Computed values

HSE06 ΔSCF on r2SCAN geometries run on non-crystalline InGaZnO4, In atom (neighbours O at 2.03, 2.13, 2.17 and 2.21 Å; H at 1.78 Å; nearest metal Zn at 3.01 Å; 1.78 Å from the defect) at an O vacancy holding one H (charge +1; as H on metal; the missing O was bonded to 3 In; nearest metals In at 2.0 Å, In at 2.1 Å, In at 2.3 Å, Zn at 3.1 Å and In at 3.1 Å) (remark: not checked against measurements; a learned potential made the glass; without the cell's charged background, about 0.2 eV higher per unit of positive charge) finished: In 3d chemical shift in binding energy, referenced to the average of all In sites in the defect-free film = 0.01 eV
HSE06-D3//r2SCAN+rVV10 run on AlCl3 on the α-cristobalite SiO2(101) facet with 4.9 F atoms per nm², associative (non-dissociative) adsorption at 0.61 nm⁻² (remark: not checked against measurements) finished: adsorption energy with respect to 1/2 Al2Cl6(g) = -0.04 eV